Formula & Symmetry & System & Functional & Remark & Result \\
\hline
PdAl$_{2}$F$_{6}$ & No. 225 & - & GGA-PBEsol & doubtful: two programs disagree under PBEsol; without LO-TO splitting & highest zone-center phonon frequency 582 cm-1 \\
RuGa$_{3}$ & No. 136 & - & DFT-LDA & doubtful: it includes the strain energy of another functional's geometry & formation energy -0.4 eV/atom \\
Ti$_{3}$Ta$_{6}$Mo$_{2}$W & No. 71 & - & r²SCAN & - & mean distance from W to its 8 nearest neighbours 2.765 Å \\
CuIr$_{3}$ & No. 65 & +1.2% axial strain in the [100] direction & GGA-PBEsol & - & lowest optical phonon at the zone centre (negative if imaginary) 39.01 cm⁻¹ \\